Computed values

Crystal & Symmetry & System & Method & Remark & Result \\
\hline
RuO2 & Pa-3 & Bi substituting for Ru, 12.5% Bi & vdW-DF3-opt1 & - & density of states within about 0.4 eV of the Fermi energy 0.591 states/eV per atom \\
orthorhombic IrFe₆Ru₂ & Immm & - & PBEsol & doubtful & D_calc 11.65 g/cm3; average distance from each atom to its closest neighbor 2.503 Å; cell parameter a 3.562 Å; unit-cell edge length b 7.548 Å; unit-cell edge length c 7.736 Å; mean nearest-neighbour (NN) distance of ruthenium for a coordination number of 12 2.535 Å \\
monoclinic Hg₃Zn₅SSe₇ & Pm & neutral Sᵢ defect, 32-site supercell & HSE06 & - & calculated width of the largest electronic gap close to EF 1.275 eV; calculated occupied-unoccupied gap 1.275 eV \\
monoclinic InHfZr₄N₄ & Cm & - & r2SCAN & - & calculated energy band gap 0.00 eV \\